Calculated properties

- Cd₂Mg₂STe₃ (Cm), -1.2% biaxial strain in the (001) plane: GGA-PBEsol elastic strain energy 1.421 meV per atom, direction-averaged in-plane stress σip (positive for tension) -0.618 GPa